Relaxed structures from a DFT study of Zn substituting for Rh at the Σ5 (310)[001] symmetric tilt grain boundary in CsCl-type RhAl

They can include metastable forms and reference structures, such as a clean host or a free molecule. Learned potentials proposed many of the starting structures, and made any amorphous part.

A periodic cell (Al78Rh77Zn), relaxed in r2SCAN with the first 24 atoms held:
156
Lattice="8.9356 0 0 0 9.419 0 0 0 25.4271" pbc="T T T"
Rh 0 4.357 0
Rh 2.979 4.357 0
Rh 5.957 4.357 0
Al 1.489 8.92 0
Al 4.468 8.92 0
Al 7.446 8.92 0
Rh 0 1.324 1.293
Rh 2.979 1.324 1.293
Rh 5.957 1.324 1.293
Al 1.489 6.071 1.302
Al 4.468 6.071 1.302
Al 7.446 6.071 1.302
Al 1.489 3.238 1.938
Al 4.468 3.238 1.938
Al 7.446 3.238 1.938
Al 1.489 3.238 23.49
Al 4.468 3.238 23.49
Al 7.446 3.238 23.49
Rh 0 1.324 24.134
Rh 2.979 1.324 24.134
Rh 5.957 1.324 24.134
Al 1.489 6.071 24.125
Al 4.468 6.071 24.125
Al 7.446 6.071 24.125
Rh 0 7.961 2.082
Rh 2.978 7.96 2.078
Rh 5.958 7.96 2.078
Al 1.489 0.444 3.056
Al 4.468 0.443 3.054
Al 7.446 0.444 3.056
Rh -0.001 5.102 3.062
Rh 2.978 5.103 3.061
Rh 5.957 5.103 3.061
Rh 0 2.348 4.024
Rh 2.977 2.349 4.019
Rh 5.958 2.349 4.019
Al 1.488 7.053 3.971
Al 4.468 7.054 3.97
Al 7.447 7.053 3.971
Al 4.467 4.199 4.949
Al 1.488 4.199 4.951
Al 7.447 4.199 4.951
Rh -0.001 8.928 4.961
Rh 2.978 8.928 4.954
Rh 5.957 8.928 4.954
Al 1.491 1.411 5.87
Al 4.467 1.414 5.859
Al 7.444 1.411 5.87
Rh -0.001 6.109 5.88
Rh 2.975 6.105 5.866
Rh 5.959 6.105 5.866
Al 1.486 7.986 6.842
Al 4.467 7.984 6.836
Al 7.448 7.986 6.842
Rh -0.001 3.294 6.861
Rh 2.978 3.291 6.852
Rh 5.955 3.291 6.852
Rh 2.99 0.47 7.746
Rh 5.944 0.471 7.746
Rh -0.001 0.469 7.756
Al 1.486 5.201 7.77
Al 4.467 5.195 7.763
Al 7.448 5.201 7.77
Al 1.49 2.345 8.744
Al 4.467 2.328 8.746
Al 7.444 2.345 8.744
Rh 2.974 7.047 8.698
Rh 5.959 7.047 8.698
Rh 8.934 7.082 8.791
Rh 2.986 4.276 9.649
Rh 5.948 4.276 9.649
Al 1.53 8.992 9.6
Al 7.404 8.992 9.6
Rh -0.001 4.303 9.662
Al 4.467 8.94 9.69
Rh 0 1.377 10.629
Rh 2.973 1.43 10.652
Rh 5.961 1.431 10.652
Al 1.534 6.089 10.748
Al 7.4 6.089 10.749
Al 4.468 6.18 10.795
Al 1.482 3.314 11.419
Al 4.466 3.332 11.422
Al 7.451 3.313 11.419
Rh 2.894 8.061 11.41
Rh 6.039 8.063 11.409
Zn 8.934 8.098 11.498
Al 4.468 0.488 12.722
Rh 0 5.045 12.702
Rh 2.977 5.061 12.715
Rh 5.959 5.06 12.715
Al 1.51 0.576 12.774
Al 7.427 0.577 12.773
Al 1.501 3.359 14.027
Al 4.47 3.356 14.029
Al 7.439 3.358 14.027
Rh 0.003 8.105 13.951
Rh 2.978 8.107 14
Rh 5.965 8.106 14
Al 1.489 6.184 14.645
Al 4.47 6.191 14.649
Al 7.451 6.184 14.646
Rh 0.003 1.473 14.807
Rh 2.987 1.466 14.811
Rh 5.955 1.466 14.811
Rh 0.002 4.319 15.774
Rh 2.982 4.323 15.781
Rh 5.958 4.323 15.781
Al 1.485 8.977 15.761
Al 4.471 8.973 15.775
Al 7.456 8.977 15.762
Al 1.493 2.369 16.695
Al 4.47 2.37 16.7
Al 7.447 2.369 16.696
Rh 0.002 7.07 16.716
Rh 2.979 7.074 16.733
Rh 5.961 7.075 16.733
Rh 0.001 0.486 17.669
Rh 2.979 0.487 17.67
Rh 5.96 0.487 17.67
Al 1.491 5.22 17.665
Al 4.469 5.223 17.667
Al 7.447 5.22 17.665
Rh 0.002 3.311 18.578
Rh 2.979 3.311 18.579
Rh 5.959 3.311 18.58
Al 1.49 8.005 18.585
Al 4.469 8.005 18.588
Al 7.449 8.004 18.585
Al 1.49 1.422 19.555
Al 4.468 1.422 19.555
Al 7.447 1.422 19.555
Rh 0.001 6.12 19.564
Rh 2.978 6.12 19.569
Rh 5.959 6.12 19.569
Al 1.49 4.21 20.481
Al 4.468 4.21 20.481
Al 7.447 4.21 20.481
Rh 0.001 8.939 20.471
Rh 2.979 8.939 20.472
Rh 5.958 8.939 20.472
Rh 0 2.355 21.407
Rh 2.979 2.356 21.407
Rh 5.957 2.356 21.407
Al 1.489 7.063 21.459
Al 4.468 7.063 21.459
Al 7.447 7.063 21.458
Al 4.468 0.45 22.369
Al 1.49 0.45 22.37
Al 7.446 0.45 22.37
Rh 0 5.108 22.368
Rh 2.978 5.107 22.37
Rh 5.957 5.107 22.37
Rh 5.956 7.964 23.35
Rh 8.935 7.964 23.35
Rh 2.978 7.963 23.35

A periodic cell (Al78Rh77Zn), relaxed in r2SCAN with the first 24 atoms held:
156
Lattice="8.9356 0 0 0 9.419 0 0 0 25.4271" pbc="T T T"
Rh 0 4.357 0
Rh 2.979 4.357 0
Rh 5.957 4.357 0
Al 1.489 8.92 0
Al 4.468 8.92 0
Al 7.446 8.92 0
Rh 0 1.324 1.293
Rh 2.979 1.324 1.293
Rh 5.957 1.324 1.293
Al 1.489 6.071 1.302
Al 4.468 6.071 1.302
Al 7.446 6.071 1.302
Al 1.489 3.238 1.938
Al 4.468 3.238 1.938
Al 7.446 3.238 1.938
Al 1.489 3.238 23.49
Al 4.468 3.238 23.49
Al 7.446 3.238 23.49
Rh 0 1.324 24.134
Rh 2.979 1.324 24.134
Rh 5.957 1.324 24.134
Al 1.489 6.071 24.125
Al 4.468 6.071 24.125
Al 7.446 6.071 24.125
Rh 0 7.962 2.07
Rh 2.978 7.961 2.069
Rh 5.958 7.961 2.07
Al 1.489 0.446 3.048
Al 4.468 0.446 3.048
Al 7.447 0.447 3.048
Rh 2.978 5.103 3.05
Rh 5.957 5.103 3.05
Rh -0.001 5.105 3.05
Rh 0 2.349 4.003
Rh 2.979 2.351 4.011
Rh 5.956 2.351 4.011
Al 1.489 7.06 3.958
Al 4.468 7.06 3.956
Al 7.446 7.06 3.958
Al 1.488 4.2 4.933
Al 4.467 4.201 4.938
Al 7.446 4.199 4.933
Rh -0.001 8.936 4.944
Rh 2.977 8.937 4.94
Rh 5.957 8.937 4.94
Rh -0.001 6.114 5.841
Rh 2.979 6.112 5.84
Rh 5.955 6.112 5.84
Al 1.488 1.416 5.862
Al 4.467 1.416 5.863
Al 7.446 1.416 5.862
Rh 2.979 3.297 6.835
Rh 5.955 3.297 6.835
Rh 8.935 3.289 6.81
Al 1.491 8.004 6.816
Al 4.467 8.007 6.809
Al 7.443 8.004 6.817
Rh 2.977 0.48 7.746
Rh 5.957 0.48 7.745
Al 1.49 5.203 7.729
Al 4.467 5.209 7.739
Al 7.444 5.203 7.729
Rh 8.935 0.482 7.756
Al 4.467 2.348 8.732
Al 1.483 2.353 8.733
Al 7.45 2.353 8.732
Rh 2.985 7.073 8.659
Rh 5.948 7.073 8.659
Rh 8.934 7.07 8.653
Rh 2.985 4.306 9.623
Rh 5.949 4.306 9.623
Rh 8.934 4.294 9.586
Al 1.486 8.99 9.656
Al 4.466 8.969 9.655
Al 7.447 8.99 9.656
Rh 2.985 1.452 10.628
Rh 5.947 1.451 10.627
Al 1.525 6.187 10.611
Al 7.408 6.187 10.613
Rh 8.934 1.493 10.682
Al 4.467 6.172 10.765
Al 1.502 3.372 11.396
Al 4.466 3.37 11.415
Al 7.429 3.37 11.396
Rh 8.934 8.045 11.383
Rh 2.973 8.078 11.415
Rh 5.96 8.078 11.415
Al 1.468 0.469 12.715
Al 4.468 0.5 12.715
Al 7.468 0.47 12.715
Rh 2.875 5.087 12.716
Rh 6.059 5.086 12.719
Zn 0 5.707 12.716
Al 1.505 3.373 14.035
Al 4.47 3.372 14.017
Al 7.435 3.372 14.035
Rh 0.003 8.046 14.044
Rh 2.977 8.079 14.012
Rh 5.964 8.078 14.012
Rh 0.003 1.494 14.748
Al 4.47 6.174 14.665
Rh 2.989 1.453 14.802
Rh 5.952 1.452 14.802
Al 1.528 6.189 14.818
Al 7.412 6.189 14.818
Rh 0.002 4.295 15.845
Rh 2.987 4.307 15.806
Rh 5.952 4.307 15.806
Al 1.49 8.99 15.772
Al 4.47 8.969 15.773
Al 7.451 8.99 15.772
Al 4.47 2.349 16.698
Al 1.486 2.354 16.697
Al 7.453 2.354 16.697
Rh 0.002 7.071 16.776
Rh 2.989 7.075 16.769
Rh 5.951 7.075 16.77
Rh 0.001 0.483 17.672
Rh 2.98 0.481 17.683
Rh 5.959 0.481 17.683
Al 1.493 5.204 17.7
Al 4.469 5.21 17.689
Al 7.446 5.204 17.7
Rh 0.002 3.29 18.619
Rh 2.981 3.298 18.593
Rh 5.957 3.298 18.593
Al 1.494 8.005 18.611
Al 4.469 8.008 18.619
Al 7.445 8.005 18.611
Al 1.49 1.417 19.567
Al 4.468 1.417 19.566
Al 7.448 1.417 19.567
Rh 0.001 6.115 19.587
Rh 2.98 6.113 19.588
Rh 5.957 6.113 19.588
Al 1.49 4.2 20.495
Al 4.468 4.201 20.49
Al 7.447 4.2 20.495
Rh 0.001 8.936 20.484
Rh 2.978 8.937 20.488
Rh 5.958 8.937 20.488
Rh 0 2.349 21.425
Rh 2.979 2.351 21.417
Rh 5.956 2.351 21.416
Al 1.489 7.06 21.47
Al 4.468 7.06 21.471
Al 7.447 7.06 21.47
Al 1.489 0.448 22.379
Al 4.468 0.447 22.379
Al 7.447 0.448 22.379
Rh 0 5.106 22.378
Rh 2.979 5.104 22.378
Rh 5.957 5.103 22.378
Rh -0.001 7.962 23.356
Rh 2.977 7.962 23.358
Rh 5.957 7.962 23.357

A periodic cell (Al78Rh77Zn), relaxed in r2SCAN with the first 24 atoms held:
156
Lattice="8.9356 0 0 0 9.419 0 0 0 25.4271" pbc="T T T"
Rh 0 4.357 0
Rh 2.979 4.357 0
Rh 5.957 4.357 0
Al 1.489 8.92 0
Al 4.468 8.92 0
Al 7.446 8.92 0
Rh 0 1.324 1.293
Rh 2.979 1.324 1.293
Rh 5.957 1.324 1.293
Al 1.489 6.071 1.302
Al 4.468 6.071 1.302
Al 7.446 6.071 1.302
Al 1.489 3.238 1.938
Al 4.468 3.238 1.938
Al 7.446 3.238 1.938
Al 1.489 3.238 23.49
Al 4.468 3.238 23.49
Al 7.446 3.238 23.49
Rh 0 1.324 24.134
Rh 2.979 1.324 24.134
Rh 5.957 1.324 24.134
Al 1.489 6.071 24.125
Al 4.468 6.071 24.125
Al 7.446 6.071 24.125
Rh 0 7.965 2.075
Rh 2.978 7.966 2.079
Rh 5.957 7.965 2.078
Al 1.488 0.453 3.056
Al 4.468 0.453 3.056
Al 7.446 0.453 3.056
Rh -0.001 5.11 3.058
Rh 2.977 5.11 3.055
Rh 5.957 5.111 3.056
Rh -0.001 2.362 4.023
Rh 2.977 2.36 4.017
Rh 5.957 2.36 4.017
Al 1.488 7.067 3.967
Al 4.467 7.068 3.967
Al 7.446 7.067 3.967
Al 1.489 4.217 4.945
Al 4.467 4.217 4.936
Al 7.446 4.217 4.945
Rh -0.001 8.948 4.961
Rh 2.977 8.948 4.958
Rh 5.957 8.948 4.958
Al 1.486 1.431 5.872
Al 4.467 1.431 5.867
Al 7.447 1.431 5.872
Rh -0.001 6.128 5.861
Rh 2.978 6.127 5.855
Rh 5.956 6.127 5.855
Rh 2.983 3.319 6.838
Rh 5.95 3.319 6.838
Al 1.489 8.015 6.835
Al 4.467 8.013 6.837
Al 7.445 8.015 6.835
Rh 8.935 3.322 6.855
Al 4.467 5.217 7.748
Rh 2.981 0.503 7.761
Rh 5.953 0.503 7.761
Rh 8.935 0.527 7.794
Al 1.488 5.231 7.76
Al 7.446 5.231 7.761
Al 1.506 2.406 8.714
Al 7.428 2.407 8.714
Rh 2.988 7.067 8.689
Rh 5.946 7.067 8.689
Rh 8.935 7.094 8.687
Al 4.466 2.371 8.759
Rh 2.983 4.332 9.645
Rh 5.952 4.331 9.645
Al 1.533 8.937 9.6
Al 7.4 8.936 9.6
Rh -0.001 4.336 9.663
Al 4.466 9.002 9.663
Rh 2.899 1.483 10.629
Rh 6.031 1.483 10.628
Zn 8.935 1.357 10.713
Al 1.476 6.207 10.808
Al 4.467 6.19 10.804
Al 7.458 6.206 10.808
Al 4.466 3.343 11.412
Al 1.531 3.421 11.415
Al 7.403 3.419 11.415
Rh 2.973 8.12 11.417
Rh 5.96 8.121 11.417
Rh 8.934 8.203 11.38
Al 4.469 0.491 12.726
Rh 0 5.002 12.741
Rh 2.987 5.076 12.747
Rh 5.95 5.075 12.747
Al 1.554 0.437 12.822
Al 7.384 0.438 12.822
Al 1.501 3.296 14.01
Al 4.471 3.317 14.017
Al 7.44 3.295 14.011
Rh 0.003 8.039 14.001
Rh 2.997 8.047 14.025
Rh 5.945 8.046 14.026
Al 1.492 6.14 14.669
Al 4.47 6.136 14.694
Al 7.448 6.14 14.669
Rh 0.003 1.41 14.787
Rh 2.993 1.42 14.821
Rh 5.949 1.42 14.821
Rh 0.002 4.273 15.774
Rh 2.978 4.274 15.783
Rh 5.962 4.274 15.784
Al 1.492 8.929 15.772
Al 4.471 8.934 15.794
Al 7.449 8.929 15.772
Al 1.49 2.329 16.692
Al 4.47 2.334 16.706
Al 7.449 2.329 16.692
Rh 0.002 7.034 16.739
Rh 2.98 7.032 16.75
Rh 5.96 7.033 16.75
Rh 0.002 0.458 17.664
Rh 2.978 0.454 17.68
Rh 5.961 0.454 17.68
Al 1.49 5.184 17.669
Al 4.469 5.184 17.672
Al 7.449 5.184 17.669
Rh 0.002 3.281 18.578
Rh 2.979 3.281 18.582
Rh 5.96 3.281 18.583
Al 1.49 7.976 18.596
Al 4.469 7.975 18.6
Al 7.449 7.976 18.596
Al 1.49 1.399 19.558
Al 4.469 1.399 19.56
Al 7.448 1.399 19.558
Rh 0.001 6.094 19.571
Rh 2.978 6.093 19.576
Rh 5.958 6.093 19.576
Al 1.49 4.189 20.484
Al 4.469 4.189 20.484
Al 7.447 4.189 20.485
Rh 0.001 8.922 20.472
Rh 2.979 8.92 20.479
Rh 5.958 8.92 20.479
Rh 0 2.341 21.408
Rh 2.978 2.341 21.409
Rh 5.957 2.341 21.409
Al 1.49 7.048 21.461
Al 4.468 7.048 21.462
Al 7.447 7.048 21.461
Al 1.49 0.441 22.374
Al 4.468 0.441 22.374
Al 7.447 0.441 22.374
Rh 0 5.098 22.371
Rh 2.979 5.097 22.373
Rh 5.957 5.097 22.373
Rh 0 7.959 23.35
Rh 2.978 7.958 23.352
Rh 5.957 7.958 23.352

A periodic cell (Al78Rh77Zn), relaxed in r2SCAN with the first 24 atoms held:
156
Lattice="8.9356 0 0 0 9.419 0 0 0 25.4271" pbc="T T T"
Rh 0 4.357 0
Rh 2.979 4.357 0
Rh 5.957 4.357 0
Al 1.489 8.92 0
Al 4.468 8.92 0
Al 7.446 8.92 0
Rh 0 1.324 1.293
Rh 2.979 1.324 1.293
Rh 5.957 1.324 1.293
Al 1.489 6.071 1.302
Al 4.468 6.071 1.302
Al 7.446 6.071 1.302
Al 1.489 3.238 1.938
Al 4.468 3.238 1.938
Al 7.446 3.238 1.938
Al 1.489 3.238 23.49
Al 4.468 3.238 23.49
Al 7.446 3.238 23.49
Rh 0 1.324 24.134
Rh 2.979 1.324 24.134
Rh 5.957 1.324 24.134
Al 1.489 6.071 24.125
Al 4.468 6.071 24.125
Al 7.446 6.071 24.125
Rh 0 7.963 2.077
Rh 2.978 7.963 2.072
Rh 5.959 7.963 2.072
Al 1.489 0.446 3.056
Al 4.468 0.446 3.056
Al 7.447 0.446 3.056
Rh -0.001 5.107 3.058
Rh 2.978 5.104 3.054
Rh 5.956 5.104 3.054
Rh -0.001 2.351 4.014
Rh 2.978 2.351 4.019
Rh 5.956 2.351 4.019
Al 1.488 7.062 3.965
Al 4.467 7.067 3.955
Al 7.446 7.062 3.965
Al 1.487 4.199 4.942
Al 4.467 4.2 4.944
Al 7.447 4.199 4.942
Rh -0.001 8.936 4.96
Rh 2.978 8.935 4.954
Rh 5.957 8.935 4.954
Rh 2.989 6.118 5.844
Rh 5.945 6.118 5.843
Al 1.485 1.419 5.871
Al 4.467 1.413 5.871
Al 7.449 1.419 5.871
Rh -0.001 6.116 5.855
Rh 2.98 3.297 6.847
Rh 5.953 3.297 6.848
Al 1.483 7.998 6.847
Al 4.467 7.992 6.842
Al 7.451 7.998 6.847
Rh 8.935 3.315 6.865
Al 1.538 5.229 7.697
Al 7.396 5.229 7.697
Rh 2.982 0.471 7.757
Rh 5.952 0.471 7.757
Rh 8.935 0.482 7.761
Al 4.467 5.205 7.779
Al 1.508 2.327 8.732
Al 7.425 2.326 8.732
Rh 8.935 7.008 8.711
Rh 2.975 7.064 8.703
Rh 5.958 7.064 8.703
Al 4.467 2.372 8.753
Zn -0.001 4.364 9.528
Rh 2.928 4.318 9.657
Rh 6.006 4.318 9.658
Al 1.484 8.967 9.662
Al 4.466 8.993 9.658
Al 7.449 8.967 9.662
Rh 2.969 1.483 10.646
Rh 5.963 1.483 10.646
Rh 8.934 1.458 10.636
Al 1.512 6.192 10.846
Al 4.467 6.18 10.788
Al 7.422 6.192 10.846
Al 1.45 3.368 11.434
Al 4.466 3.383 11.403
Al 7.482 3.368 11.433
Rh 2.987 8.123 11.427
Rh 5.946 8.123 11.427
Rh 8.934 8.076 11.421
Al 1.477 0.504 12.721
Al 4.468 0.513 12.725
Al 7.459 0.504 12.722
Rh 2.976 5.075 12.745
Rh 5.959 5.074 12.745
Rh -0.001 5.105 12.805
Al 4.469 3.346 14.019
Al 1.479 3.354 14.035
Al 7.46 3.354 14.035
Rh 0.002 8.086 14.012
Rh 2.98 8.09 14.011
Rh 5.96 8.09 14.011
Al 1.494 6.179 14.69
Al 4.469 6.177 14.668
Al 7.444 6.179 14.691
Rh 0.003 1.449 14.805
Rh 2.98 1.454 14.795
Rh 5.961 1.454 14.795
Rh 0.001 4.302 15.815
Rh 2.982 4.306 15.787
Rh 5.956 4.306 15.787
Al 1.491 8.967 15.776
Al 4.47 8.967 15.773
Al 7.449 8.967 15.776
Al 1.49 2.354 16.695
Al 4.469 2.353 16.689
Al 7.449 2.354 16.695
Rh 0.002 7.067 16.748
Rh 2.981 7.064 16.746
Rh 5.958 7.064 16.746
Rh 0.001 0.478 17.678
Rh 2.98 0.479 17.675
Rh 5.958 0.479 17.675
Al 1.492 5.21 17.678
Al 4.469 5.21 17.673
Al 7.446 5.21 17.678
Rh 0.001 3.299 18.591
Rh 2.981 3.301 18.581
Rh 5.957 3.301 18.581
Al 1.491 7.999 18.597
Al 4.469 7.999 18.597
Al 7.447 7.998 18.597
Al 1.49 1.417 19.559
Al 4.468 1.417 19.558
Al 7.447 1.417 19.559
Rh 0 6.113 19.576
Rh 2.979 6.112 19.577
Rh 5.957 6.112 19.577
Al 1.49 4.202 20.485
Al 4.468 4.202 20.483
Al 7.447 4.202 20.485
Rh 0.001 8.934 20.479
Rh 2.979 8.935 20.478
Rh 5.957 8.935 20.478
Rh 0 2.352 21.412
Rh 2.979 2.351 21.409
Rh 5.957 2.351 21.409
Al 1.489 7.059 21.463
Al 4.468 7.059 21.463
Al 7.447 7.059 21.463
Al 1.489 0.448 22.374
Al 4.468 0.448 22.373
Al 7.447 0.448 22.374
Rh 0 5.105 22.372
Rh 2.979 5.104 22.373
Rh 5.957 5.104 22.373
Rh -0.001 7.962 23.353
Rh 2.978 7.962 23.352
Rh 5.956 7.962 23.352

A slab (Al78Rh77Zn), relaxed in r2SCAN with the first 24 atoms held:
156
Lattice="8.9356 0 0 0 9.419 0 0 0 38.47" pbc="T T F"
Al 1.491 3.22 15.878
Al 4.47 3.22 15.878
Al 7.448 3.22 15.878
Rh 0.002 1.298 16.538
Rh 2.98 1.298 16.538
Rh 5.959 1.298 16.538
Al 1.491 6.065 16.52
Al 4.47 6.065 16.52
Al 7.448 6.065 16.52
Rh 0.002 4.334 17.822
Rh 2.98 4.334 17.822
Rh 5.959 4.334 17.822
Al 1.491 8.882 17.813
Al 4.47 8.882 17.813
Al 7.448 8.882 17.813
Rh 0.002 1.294 19.109
Rh 2.98 1.294 19.109
Rh 5.959 1.294 19.109
Al 1.491 6.041 19.126
Al 4.47 6.041 19.126
Al 7.448 6.041 19.126
Al 1.491 3.213 19.758
Al 4.47 3.213 19.758
Al 7.448 3.213 19.758
Al 1.504 3.182 6.497
Al 4.458 3.182 6.497
Al 7.448 3.179 6.494
Rh 0.003 1.405 7.344
Rh 2.981 1.37 7.337
Rh 5.958 1.405 7.344
Zn 7.448 6.112 7.296
Al 1.484 8.895 8.095
Al 4.478 8.894 8.095
Al 7.448 8.916 8.089
Rh 2.981 4.234 8.196
Rh 0.01 4.263 8.177
Rh 5.952 4.263 8.178
Al 1.504 2.365 9.124
Al 4.457 2.365 9.124
Al 7.448 2.381 9.121
Rh 0.002 7.106 9.116
Rh 2.98 7.12 9.128
Rh 5.957 7.106 9.116
Al 1.497 5.23 9.982
Al 4.463 5.23 9.982
Al 7.448 5.204 10.04
Rh 0.001 0.473 10.081
Rh 2.98 0.482 10.086
Rh 5.959 0.473 10.081
Al 7.448 7.982 10.947
Rh 0.005 3.305 10.999
Rh 2.981 3.311 11.011
Rh 5.956 3.305 10.999
Al 1.503 7.986 10.954
Al 4.457 7.986 10.954
Al 1.491 1.409 11.94
Al 4.469 1.409 11.94
Al 7.448 1.409 11.937
Rh 0.005 6.101 11.971
Rh 2.98 6.095 11.979
Rh 5.956 6.1 11.971
Al 1.491 4.201 12.874
Al 4.469 4.201 12.874
Al 7.448 4.2 12.873
Rh 0.001 8.922 12.861
Rh 2.98 8.923 12.865
Rh 5.959 8.922 12.86
Rh 0.001 2.342 13.816
Rh 2.98 2.341 13.82
Rh 5.959 2.342 13.816
Al 1.492 7.048 13.838
Al 4.469 7.048 13.838
Al 7.448 7.048 13.835
Al 1.49 0.436 14.754
Al 4.471 0.436 14.754
Al 7.448 0.436 14.752
Rh 0.001 5.091 14.778
Rh 2.98 5.09 14.783
Rh 5.959 5.091 14.778
Rh 0.002 7.95 15.736
Rh 2.981 7.951 15.738
Rh 5.96 7.95 15.735
Rh 0.001 7.934 19.903
Rh 2.98 7.934 19.903
Rh 5.958 7.934 19.904
Al 1.491 0.421 20.873
Al 4.469 0.422 20.873
Al 7.448 0.421 20.873
Rh 0.001 5.077 20.885
Rh 2.98 5.08 20.887
Rh 5.958 5.08 20.888
Rh 0.001 2.323 21.84
Rh 2.98 2.323 21.839
Rh 5.959 2.324 21.839
Al 1.49 7.028 21.795
Al 4.469 7.028 21.796
Al 7.448 7.028 21.795
Al 1.491 4.176 22.771
Al 4.47 4.176 22.773
Al 7.449 4.176 22.771
Rh 0.002 8.91 22.784
Rh 2.98 8.91 22.781
Rh 5.96 8.91 22.782
Al 1.49 1.391 23.69
Al 4.47 1.391 23.689
Al 7.449 1.391 23.69
Rh 0.002 6.083 23.698
Rh 2.979 6.086 23.701
Rh 5.96 6.086 23.701
Al 1.49 7.977 24.649
Al 4.47 7.978 24.648
Al 7.45 7.977 24.649
Rh 0.002 3.262 24.669
Rh 2.978 3.263 24.663
Rh 5.962 3.263 24.663
Rh 0.002 0.46 25.61
Rh 2.976 0.461 25.593
Rh 5.963 0.461 25.593
Al 1.489 5.152 25.6
Al 4.47 5.154 25.597
Al 7.45 5.152 25.6
Rh 0.002 7.05 26.532
Rh 2.976 7.051 26.521
Rh 5.963 7.05 26.521
Al 1.484 2.331 26.583
Al 4.47 2.337 26.56
Al 7.455 2.331 26.583
Rh 0.002 4.204 27.474
Rh 2.978 4.206 27.453
Rh 5.962 4.206 27.453
Al 1.483 8.971 27.483
Al 4.47 8.974 27.46
Al 7.457 8.971 27.483
Al 1.484 6.106 28.415
Al 4.47 6.091 28.398
Al 7.455 6.106 28.415
Rh 2.987 1.452 28.492
Rh 5.954 1.452 28.492
Rh 0.003 1.452 28.575
Rh 2.986 8.015 29.265
Rh 5.954 8.015 29.264
Rh 0.002 8.068 29.37
Al 1.486 3.341 29.504
Al 4.47 3.323 29.48
Al 7.454 3.341 29.504
Rh 2.986 5.214 30.19
Rh 5.953 5.214 30.19
Rh 0.002 5.267 30.226
Al 1.561 0.4 30.313
Al 4.47 0.418 30.315
Al 7.379 0.4 30.313
Al 4.47 6.947 31.198
Al 1.532 6.981 31.174
Al 7.408 6.98 31.175
Rh 2.993 8.767 31.978
Rh 5.948 8.767 31.978
